Calculated properties

Within PBEsol, zircon-type scandium arsenate (remark: without LO-TO splitting) is found to have a highest-frequency Γ mode without LO–TO splitting of 884 cm-1.
R8 Si (R-3) (+1% uniaxial strain along [0001], other dimensions held) was studied in r2SCAN (remark: without LO-TO splitting), where its highest-frequency Γ mode without LO–TO splitting equals 473 cm-1. As measured, unstrained Si (diamond, Fd-3m) has a highest zone-centre phonon of 15.56 THz (Raman spectroscopy).
Sb2SSeTe (R3m) (+0.75% biaxial strain in the (0001) plane) was studied in PBE+D3(BJ) (remark: without LO-TO splitting), where its highest-frequency Γ mode without LO–TO splitting equals 225 cm-1.
HfZr<sub>2</sub>NbO<sub>8</sub> (P-4m2) was studied in PET-OMat-S (machine-learned potential) (remark: without LO-TO splitting), where its highest-frequency Γ mode without LO–TO splitting equals 673 cm-1.
TaW<sub>5</sub> (Cmmm) was studied in EAM (force field) (remark: without LO-TO splitting), where its highest-frequency Γ mode without LO–TO splitting equals 226 cm-1.
NaPtGe<sub>3</sub> (I4mm) was studied in PET-OMat-S (machine-learned potential) (remark: without LO-TO splitting), where its highest-frequency Γ mode without LO–TO splitting equals 205 cm-1.
MnNiPI (P3m1) was studied in PET-OMat-S (machine-learned potential) (remark: without LO-TO splitting), where its highest-frequency Γ mode without LO–TO splitting equals 285 cm-1.
Within MACE-MPA-0 (machine-learned potential), ordered Sn<sub>0.5</sub>Ge<sub>0.5</sub>O<sub>2</sub> (Cmmm) (remark: without LO-TO splitting) is found to have a highest-frequency Γ mode without LO–TO splitting of 733 cm-1.
Within MACE-MPA-0 (machine-learned potential), CdCuAl<sub>4</sub>O<sub>8</sub> (F-43m) (remark: without LO-TO splitting) is found to have a highest-frequency Γ mode without LO–TO splitting of 767 cm-1.
Within SevenNet-0 (machine-learned potential), HgPbSSe (Pmm2) (remark: without LO-TO splitting) is found to have a highest-frequency Γ mode without LO–TO splitting of 192 cm-1.
Within PBE+D3(BJ), 1T-iridium ditelluride (biaxially strained by +1% in the (0001) plane) (remark: without LO-TO splitting) is found to have a highest-frequency Γ mode without LO–TO splitting of 174 cm-1.
CsCl-type MgPd was studied in PET-MAD-S 1.6 (machine-learned potential) (remark: without LO-TO splitting), where its highest-frequency Γ mode without LO–TO splitting equals 240 cm-1.
TiSnS<sub>3</sub>Se (P3m1) was studied in PBE+D3(BJ) (remark: without LO-TO splitting), where its highest-frequency Γ mode without LO–TO splitting equals 364 cm-1.
Within PBE, InGaSb2 (P3m1) (remark: without LO-TO splitting) is found to have a highest-frequency Γ mode without LO–TO splitting of 200 cm-1.
Within PET-OMAD-S (machine-learned potential), Hg<sub>2</sub>Cd (I4/mmm) (at the lattice parameters of Hf<sub>2</sub>Cd) (remark: without LO-TO splitting) is found to have a highest-frequency Γ mode without LO–TO splitting of 109 cm-1.
HfSnS2Se2 (P3m1) (-2.25% uniaxial strain along [11-20], other dimensions held) was studied in SevenNet-l3i5+D3(BJ) (machine-learned potential) (remark: without LO-TO splitting), where its highest-frequency Γ mode without LO–TO splitting equals 322 cm-1.